Calculated properties

compound, symmetry, case, functional, remark, result
AuZn4, I4/mmm, -, r2SCAN+SOC, -, density of states within about 0.2 eV of the Fermi level 0.232 states/eV per atom
V7Ru, Im-3m, -, GGA-PBEsol, -, density of states within about 0.2 eV of the Fermi level 1.367 states/eV per atom
W3Ga, Pm-3n, -, r²SCAN, -, density of states within about 0.2 eV of the Fermi level 0.364 states/eV per atom; shear modulus (Hill average) 145.7 GPa; Young's modulus (Hill average) 371.5 GPa; elastic constant C11 544.3 GPa; elastic constant C12 140.8 GPa; elastic constant C44 116.9 GPa
BaAgIn6, P4/mmm, -, r²SCAN, doubtful, density of states within about 0.2 eV of the Fermi level 0.275 states/eV per atom
CrFeCoSn, F-43m, -, HISS, -, density of states within about 0.2 eV of the Fermi level 0.895 states/eV per atom; spin polarisation near the Fermi level -63.41 %; largest spin moment on one atom 4.026 μB
TaTi2W2Mo, Amm2, -, LDA, -, density of states within about 0.2 eV of the Fermi level 1.089 states/eV per atom
Mg2ScCu, F-43m, -, AM05+SOC, -, density of states within about 0.2 eV of the Fermi level 0.612 states/eV per atom; mean Fermi velocity 3.843 10⁵ m/s
L10 AuCu, -, uniaxial strain ε = +2% along [100], GGA-PBEsol, -, "density of states within about 0.2 eV of the Fermi level 0.284 states/eV per atom; mean Fermi velocity 9.740 10⁵ m/s; uniaxial stress, positive in tension 0.603 GPa"
Hf2ZrAl, P4/mmm, -, HSE, -, density of states within about 0.2 eV of the Fermi level 0.638 states/eV per atom; mean Fermi velocity 3.326 10⁵ m/s
RuPdNi2, P4/mmm, -, r²SCAN, "doubtful: a missing or small moment may come from starting with too little spin, or none", density of states within about 0.2 eV of the Fermi level 1.636 states/eV per atom; mean Fermi velocity 2.730 10⁵ m/s
AgCu5, P4/mmm, -, r²SCAN, -, density of states within about 0.2 eV of the Fermi level 0.289 states/eV per atom
Rh2Ga2Ge, P-3m1, in the Co2Ga2Ge lattice, AM05, -, density of states within about 0.2 eV of the Fermi level 0.354 states/eV per atom
YAl2Si2, C2/m, -, r²SCAN, -, "density of states within about 0.2 eV of the Fermi level 0.540 states/eV per atom; Drude plasma energy (mean over directions) 6.481 eV; resistivity times mean free path, ρλ (mean over directions) 9.052 10⁻¹⁶ Ω m²"
LaCuN, P42/mmc, -, optB88-vdW, -, density of states within about 0.2 eV of the Fermi level 0.687 states/eV per atom
PdAuAgIn, I-4m2, -, optB86b-vdW, -, density of states within about 0.2 eV of the Fermi level 0.379 states/eV per atom; mean Fermi velocity 9.571 10⁵ m/s
Mo3Cu, Immm, -, optB88-vdW, -, density of states within about 0.2 eV of the Fermi level 0.810 states/eV per atom; mean Fermi velocity 4.015 10⁵ m/s
Au4SiP, R-3m, -, r2SCAN+SOC, -, density of states within about 0.2 eV of the Fermi level 0.377 states/eV per atom
Co3Ag2Cu, C2/m, in the Co3Ag2Al lattice, GGA-PBEsol, -, density of states within about 0.2 eV of the Fermi level 0.877 states/eV per atom; spin polarisation near the Fermi level -65.35 %; largest spin moment on one atom 1.740 μB
Hf2V3Pt, R-3m, uniaxial strain ε = -1.5% along [0001], r²SCAN, -, "density of states within about 0.2 eV of the Fermi level 0.800 states/eV per atom; energy relative to the unstrained cell 2.821 meV/atom; uniaxial stress, positive in tension -3.558 GPa"
BaScHg2Al2, P-3m1, -, HSE, -, density of states within about 0.2 eV of the Fermi level 0.399 states/eV per atom; shear modulus (Hill average) 37.60 GPa; Young's modulus (Hill average) 91.79 GPa; elastic constant C11 131.0 GPa; elastic constant C12 38.18 GPa; elastic constant C13 21.26 GPa
Rh2AuGe, P4/mmm, -, LDA, -, density of states within about 0.2 eV of the Fermi level 0.733 states/eV per atom; mean Fermi velocity 2.938 10⁵ m/s
LaAu2Zn2B, P4/mmm, -, HSE, -, density of states within about 0.2 eV of the Fermi level 0.489 states/eV per atom
FeCd2, Cmcm, in the FeZn2 lattice, rMS-RPBEl, -, density of states within about 0.2 eV of the Fermi level 0.330 states/eV per atom; spin polarisation near the Fermi level -23.58 %; largest spin moment on one atom 2.371 μB
Al4NAs3, Amm2, +2% biaxial strain in the (010) plane, r²SCAN, "doubtful: the average over energy may be far from the value at the Fermi level itself, and can even change the other way", density of states within about 0.2 eV of the Fermi level 0.078 states/eV per atom